binary-encounter-Bethe (BEB) theory on G0W0 levels//ωB97X-D3(BJ) predicts that gaseous SbH2(NHtBu) (name: (tert-butylamido)dihydridoantimony) (remark: not checked against measurements) has an electron ionization (EI) cross-section peak energy of 68 eV.

ωB97M-V//ωB97X-D3(BJ) gives the gas-phase dissociative electron attachment e⁻ + As(NH2)(OtBu)2 → As(NH2)(OtBu) + OtBu⁻ (remark: not checked against measurements) a 0 K thermochemical threshold energy of 1.50 eV.

r²SCAN ΔSCF on r²SCAN+rVV10 geometries predicts that a C atom (in C4H10AlO; bonded to H, O and 2 C) of the adsorbed product of the step O-H* + AlMe2(OiPr) → O-AlMe(OiPr)* + CH4 on hydroxyl-terminated hexagonal La₂O₃(0001) with a surface OH density of 10.0 nm⁻² (at a coverage of 0.83/nm²) (remark: its lab check passed, but had no case like this; one of several forms of this termination; the surface is metastable, as it has a lower form; the product may have lower forms; a little less sure, as it converged slowly) has a C 1s core ionization energy (relative to the vacuum level of the surface with no adsorbate, calibrated using one experimental peak) of 290.37 eV.

r2SCAN meta-GGA predicts that interstitial Mo diffusion in RuSi in Pm3̄m has a Bader charge of Mo in the lowest-energy configuration of 0.08 e, a magnetic moment of the molybdenum atom in the minimum-energy configuration of 0 μ_B, a relaxation volume in the lowest-energy state of 29.5 Å^3, a shortest Mo-Si distance in the lowest-energy state of 2.51 Å and a shortest Mo-Ru distance in the lowest-energy state of 2.97 Å.

RPBE ΔSCF on r²SCAN+rVV10 geometries predicts that a surface N atom (bonded to H and 3 Ti, and to Ti of the adsorbate; donating an H bond to I; 0.1 Å above the adsorbate-free surface's top heavy atom; one of 2 alike) beside the adsorbed product of the step N-H* + TiI4 → N-TiI3* + HI on TiN(111) with a complete NH monolayer at the would-be N positions (at a coverage of 1.08/nm²) (remark: its lab check passed, but had no case like this; an idealized termination; the product may have lower forms) has a N 1s BE (vs. E_F, one-point calibration to experiment) of 396.93 eV and a N 1s core-level shift with respect to the substrate line of -0.28 eV.

HSE06 ΔSCF gives an O atom (bonded to 3 Al at 1.80 to 1.88 Å; 2.7 Å from the defect's centre; 1.4 Å into the amorphous Al2O3 from the interface) at an O vacancy with added 2 F (charge 0; 0.9 Å into the amorphous Al2O3 from the interface) in a stack of a-Al₂O₃ on (2̄01)-oriented β-Ga₂O₃ (remark: atoms' shifts narrowly missed their lab check; one small model of the interface; the glass has partly ordered; includes this model's interface dipole) an O 1s core-level shift relative to the mean line in defect-free β-Ga₂O₃ of -0.25 eV.

r2SCAN meta-GGA gives a Zn atom (bonded to 4 O; 3.42 Å from the defect) at an O vacancy (charge 0; the missing O was bonded to 2 In and 2 Zn; nearest metals In at 1.6 Å, Zn at 1.8 Å, In at 2.3 Å, Zn at 2.5 Å and Zn at 3.4 Å) in non-crystalline In–Ga–Zn oxide with [In]:[Ga]:[Zn] = 2:1:3 (remark: such values missed their lab check; a learned potential made the glass) a QCC C_Q for Zn-67 of 18.5 MHz and an EFG asymmetry parameter η of 0.07.

rev-vdW-DF2 predicts that an ordered monolayer of the sulfonic acid C18H38O3S (R-SO3H → RSO3* + ½ H2, R = octadecyl) on pristine (110) facet of Ta (grafting density 4.35 molecules/nm², 1 per simulation cell) (remark: this kind of calculation missed its lab check; such tilts were far too large) has a chain tilt angle from the surface normal of 37 °.